First-principles data

| formula | space group | method | remark | formation energy [eV/atom] |
|---|---|---|---|---|
| In2GaTe2Se | Immm | r2SCAN+rVV10 | doubtful: it includes the strain energy of another functional's geometry | -0.38 |
| trigonal ordered GaSb₀.₅As₀.₅ | P3m1 | r2SCAN+rVV10 | - | -0.26 |
| CaPb2Sb2 | P-3m1 | PBEsol | - | -0.28 |
| orthorhombic V₂NbSi₆ | C222 | LDA | doubtful: it includes the strain energy of another functional's geometry | -0.56 |
| Au3Ag5Sn8 | Pm | PBE | doubtful: it includes the strain energy of another functional's geometry | -0.01 |
| rhombohedral Cu₃Ni₂ | R-3m | PBEsol | - | 0.01 |
| monoclinic ordered In₀.₃₇₅Al₀.₆₂₅N | Pm | SevenNet-0 (machine-learned potential) | - | -0.79 |
| monoclinic ordered HgS₀.₈Se₀.₂ | Cm | PET-OMat-S (machine-learned potential) | - | -0.14 |